Simulation summary

Sb1−xBix (x = 0.25) [R-3m], substitutionally disordered alloy by r2SCAN+rVV10 -> ΔEf 0.00 eV/atom
NbS3-I [P-1] by r2SCAN+rVV10 -> ΔEf -0.95 eV/atom
ZnGaON [Pca21] by r2SCAN meta-GGA -> ΔEf -1.14 eV/atom
GdAtBr2 [C2/m] by r2SCAN+rVV10 -> ΔEf -1.83 eV/atom
MgxNi1−xS (x = 0.625) [Fm-3m], substitutionally disordered alloy by r2SCAN meta-GGA -> ΔEf -1.17 eV/atom
Sc0.25Ti0.75Te [P63/mmc], random alloy by r2SCAN+rVV10 -> ΔEf -0.94 eV/atom
Sn0.259Hf0.741Se2 [P-3m1], random alloy by r2SCAN+rVV10 -> ΔEf -1.23 eV/atom
CuxAg1−xAlTe2 (x = 0.875) [I-42d], substitutionally disordered alloy by r2SCAN+rVV10 -> ΔEf -0.40 eV/atom
gallium(II) selenide [C2/m] by r2SCAN+rVV10 -> ΔEf -0.60 eV/atom [experiment: GaSe (phase not stated): formation enthalpy -161.2 kJ/mol]
Co2Fe0.25Ti0.75Ga [Fm-3m], substitutionally disordered alloy by r2SCAN meta-GGA -> ΔEf -0.42 eV/atom
MgSO4 [Cmcm] by r2SCAN meta-GGA -> ΔEf -2.12 eV/atom [experiment: formation enthalpy -1284.9 kJ/mol (298 K)]
Ta2Ni0.75Si0.25 [I4/mcm], random alloy by r2SCAN meta-GGA -> ΔEf -0.36 eV/atom
ScxMg1−xNi2Sn (x = 0.5) [Fm-3m], substitutionally disordered alloy by r2SCAN meta-GGA -> ΔEf -0.38 eV/atom
(TixIn1−x)2O3 (x = 0.25) [C2/c], substitutionally disordered alloy by r2SCAN+U -> ΔEf -2.20 eV/atom
iron niobium fluoride FeNbF6 [P-1] by r2SCAN+U -> ΔEf -2.99 eV/atom
Cu2Cd0.75Fe0.25GeSe4 [I-42m], random alloy by r2SCAN meta-GGA -> ΔEf -0.39 eV/atom